Computed values

Within WC, PbZrO₃ (I4/mcm, No. 140) is found to have a reciprocal of the direction-averaged inverse hole effective mass of 0.793 mₑ.
Within optB86b-vdW, a free-standing 2D crystal of MoSe₂ (remark: without LO-TO splitting) is found to have a top zone-centre optical mode of 347 1/cm.